compound  symmetry  method  result
HoCo2In  Pmma, no. 51  r2SCAN  minimum Co–Co interatomic distance 2.42 Å; minimum Ho–Co interatomic distance 2.69 Å; minimum Co–In interatomic distance 2.79 Å
SrAg2In6  P4/mmm, no. 123  r2SCAN  minimum Ag–Ag interatomic distance 2.69 Å; minimum Ag–In interatomic distance 2.88 Å; minimum In–In interatomic distance 3.20 Å; minimum Sr–Ag interatomic distance 3.48 Å
Tb3Co2Ge3  Cmcm  r2SCAN  minimum Co–Ge interatomic distance 2.38 Å; minimum Tb–Ge interatomic distance 2.92 Å
Sr3BiSe4  I4/mmm, no. 139  r2SCAN+rVV10  minimum Bi–Se interatomic distance 3.02 Å; minimum Sr–Se interatomic distance 3.07 Å